Computed values

ordered LiCl₀.₅Br₀.₅ in P3m1, -1% equibiaxial strain in (0001); B3LYP; theoretical bandgap energy 6.77 eV
aluminum antimonide, ε = -3% along [111], all other strain components zero; GW (G0W0 from PBE); theoretical direct band gap 2.010 eV; vs expt.: unstrained AlSb (zincblende, F-43m): smallest direct gap 2.3 eV (0 K, at zone centre)
Ni1 Pd1 Sn2 in P2₁/m; DFT (PBE); DOS near E_F (about ±0.2 eV) 0.366 states/eV per atom
magnesium tantalate in P4₂/mnm, at 12 GPa; revPBE; directional harmonic mean hole mass ⟨1/m_h*⟩⁻¹ 1.808 mₑ
body-centered cubic sodium; rSCAN; theoretical bandgap energy 0.00 eV; vs expt.: band gap 0 eV (bcc, a metal, no gap)
ordered GaP₀.₆As₀.₄ in R3m; PW91; electron effective mass m* 0.07 mₑ
H2ZnSO5 in P-1, -3.6% biaxial strain in the (100) plane; PBEsol+D3(BJ) (remark: doubtful: the differences between the cells may be largely numerical noise or rounding); electron effective mass m* 0.47 mₑ
ordered Sn₀.₅Si₀.₅O₂ in C2; MACE-MPA-0+D3(BJ) (machine-learned potential) (remark: without LO-TO splitting); maximum zone-center phonon frequency (no LO-TO splitting) 1121 cm^-1
Cs3ZnCl5 in I4/mcm, +1.5% uniaxial strain along [100]; DFT (PBEsol) (remark: doubtful); directional harmonic mean hole mass ⟨1/m_h*⟩⁻¹ 2.173 mₑ
La1 O8 Sb3 in Cm, at the lattice parameters of LaBi₃O₈; HSE06@PBE; theoretical direct band gap 2.907 eV
Ag1 In1 in R3̄m; optB88-vdW; formation energy from the elements 0.04 eV atom⁻¹
BiVO2Se2 in P-6m2; PBE+D3(BJ); spin polarisation near the Fermi level -25.70 %; highest spin moment of any atom 0.379 μB
Fe1 Na1 O6 Y2 in R3̄; DFT (PBEsol) (remark: doubtful); directional harmonic mean hole mass ⟨1/m_h*⟩⁻¹ 0.897 mₑ
YTaO4 in P-4m2, at 2 GPa; DFT (PBEsol); (V − V_0)/V_0 -1.044 %
Bi1 Ge1 Sb1 Te4 in R3̄m, at 4 GPa; rVV10 (remark: doubtful: the gap is so narrow that the bands may be inverted); electron effective mass m* 0.05 mₑ
Al1 Ga1 In2 P4 in I4̄; PET-MAD-S 1.6 (machine-learned potential); volume 22.9 Å3/atom
MnSe in R-3m, +2% biaxial strain in the (0001) plane; PBEsol+U; net magnetic moment μ 0.00 μ_B/atom
SnPtSe4 in P3m1; PBE+D3(BJ); DOS near E_F (about ±0.2 eV) 0.178 states/eV per atom
GaAl3P3As in Pmm2; MACE-MPA-0 (machine-learned potential); formation energy from the elements -0.54 eV atom⁻¹
dimanganese arsenide in P4/nmm, NSP calculation; DFT (PBE); theoretical bandgap energy 0.00 eV
Hg2CdSeTe2 in I-4m2; Stillinger-Weber (force field) (remark: without LO-TO splitting); maximum zone-center phonon frequency (no LO-TO splitting) 203 cm^-1
ordered PbS₀.₅Se₀.₅ in R3̄m; DFT (PBEsol); a-axis lattice constant 4.245 angstrom; c-axis length 20.79 angstrom; density ρ 8.069 g/cm³; mean nearest-neighbour (NN) spacing 2.982 angstrom
InGa2AlO6 in R3; PBE+D3(BJ); theoretical direct band gap 2.498 eV
CdS in P63/mmc, +2% biaxial strain in the (11-20) plane; DFT (PBE); theoretical direct band gap 0.369 eV; vs expt.: unstrained CdS (P63mc): band gap 2.5 eV (298 K)
Al4 As1 P1 Sb2 in Pm, at 4.5 GPa; DFT (PBE); volume 24.2 Å3/atom
Mg3MnO4 in Pm-3m, -2% biaxial strain in the (001) plane; rigid-ion Morse (force field); energy relative to the unstrained structure 8.248 meV atom⁻¹; mean in-plane stress σ_∥ (positive = tensile) -7.028 GPa
Se4 Sn1 Zr1, nanosheet, in-plane uniaxial ε = +0.5%, ⊥ shortest lattice translation; optB88-vdW; work function 6.23 eV
epsilon-silver vanadium oxide in C2/m, uniaxially strained by +3% along [001]; DFT (PBE); maximum first-shell bond length around silver 2.469 angstrom; mean transverse normal strain -0.943 %
gamma′-TaCo₃, (111) in-plane biaxial strain of +3%, no out-of-plane cell relaxation; DFT (PBE); DOS near E_F (about ±0.2 eV) 1.010 states/eV per atom; ⟨v_F⟩ 2.416 10⁵ m/s
cadmium iodide, nanosheet, biaxially strained in plane by +0.8%; MS2; energy relative to the unstrained structure 0.653 meV atom⁻¹; mean normal membrane stress (tension positive) 0.282 N/m
dicobalt carbide in Pnnm, +1.2% equibiaxial strain in (001); DFT (PBE); DOS near E_F (about ±0.2 eV) 0.962 states/eV per atom; energy relative to the unstrained structure 3.273 meV atom⁻¹; mean in-plane stress σ_∥ (positive = tensile) 4.607 GPa
Ba1 O6 Pb1 Zr2 in Pmm2, +1% equibiaxial strain in (001); HSE06@PBE; theoretical direct band gap 4.791 eV